DFT results

Within HISS, interstitial O atom in the vicinity of the a-ZrO2/a-Al2O3 interface (z = 2.6 Å into a-Al2O3 (z = 0 at interface 2), bonding neighbors: q = +2, 2 Al + 1 O, and q = -2, 3 Al) (remark: one site in one model; a metastable level in HSE06; the defect moves or rebonds away from this site; not converged with the cell's size; its depth differs with its charge; the same calculation in HSE06 missed its lab check) is found to have a thermodynamic charge-state transition energy (-1/-2) measured from the valence band top of amorphous ZrO2 of 2.22 eV.